Computed values

- Ge2 Te3 in P-31m, no. 162: DFT (r2SCAN) density 5.69 g/cm³, energy above competing phases 25 meV/atom, cohesive energy 2.95 eV/atom, states at Fermi level 0.42 per eV per atom
- Ge6 Rh7 Sc4 in Im-3m, no. 229: DFT (r2SCAN) density 8.28 g/cm³, energy above competing phases -62 meV/atom, cohesive energy 5.54 eV/atom, states at Fermi level 0.44 per eV per atom; vs lab value: density 8.269 g/cm³ (U4Re7Si6 type, 293 K)
- Cu9 La2 Mn3 Sb7 (11-20) surface in P-6, no. 174: DFT (r2SCAN) surface energy 0.79 J/m2
- PuRh3B2 in P6/mmm: DFT (r2SCAN) formation energy -0.70 eV/atom
- Al2 F9 Sc1 in P-3m1, no. 164: DFT (r2SCAN) bulk modulus 121 GPa
- Al5 Co6 Si1 in Cmmm, no. 65: DFT (r2SCAN) volume 11.2 Å³/atom
- Cl6 Gd1 Na3 in R-3, no. 148: r2SCAN+rVV10 calculated band gap 4.35 eV
- Ni1 Si3 Sr1 in I4mm, no. 107: DFT (r2SCAN) bulk modulus 97 GPa
- Fe5 Ge2 in R-3m, no. 166: DFT (r2SCAN) volume 12.3 Å³/atom
- Be1 N4 Si2 Zn1 in I-4, no. 82: diffusion Monte Carlo on cohesion (with LDA's fixed nodes) cohesive energy by diffusion Monte Carlo 5.33 eV per atom
- Lu1 O4 W1 in P-1, no. 2: r2SCAN+U density 9.46 g/cm³, energy above competing phases 103 meV/atom
- Ba1 O6 Si1 Te1 in P312, no. 149: the RPA on formation and cohesion (on r2SCAN's orbitals) cohesive energy by the RPA 4.92 eV per atom, formation energy by the RPA -2.34 eV per atom
- La12 Ni6 Te1 in Im-3, no. 204: DFT (r2SCAN) formation energy -0.36 eV/atom
- Mn3 Na1 O12 V4 in Im-3, no. 204: DFT (r2SCAN) net magnetic moment 0.90 μB/atom
- LaPtCuGe2 in P4/nmm, (100) surface: DFT (r2SCAN) surface energy 1.23 J/m2
- Ni3 Sc2 Si4 (110) surface in Cmce, no. 64, spin-restricted: DFT (r2SCAN) work function 4.30 eV